Formula	Symmetry	Functional	Eb (hydrogenic acceptor) [meV]	Acceptor Bohr radius [Å]	Hydrogenic donor ionization energy ED [meV]	aB* of a hydrogen-like donor [Å]	Static dielectric constant for point-charge screening
Ga2S3	C2221	r²SCAN	183.4	4.2	42.4	17.7	9.6